Simulation summary

Formula, Symmetry, Theory, Mean atomic volume [Å3/atom]
CaSF, Cmce, r2SCAN, 17.2
Tl2Pm2US6, C2/m, r2SCAN+rVV10, 29.2